Computed values

## Zr₁₀In₃Sb₃(101̄2) slab (P6̄2m)
r²SCAN results
work function: 4.0 eV

## ScAlB₄ (P6/mmm)
r2SCAN+rVV10 results
surface energy of the lowest termination of the easiest face: 1.70 J/m²